DFT results

CrCo5, thin film exposing the (100) face, ≈7-Å-thick layer, film plane {110} in the underlying cubic frame
functional: PBEsol+DMFT
calculated band-gap energy: 0.00 eV

monoclinic SnGe5Se3TeS2 (Cm, #8)
functional: HSE06
calculated band-gap energy: 0.32 eV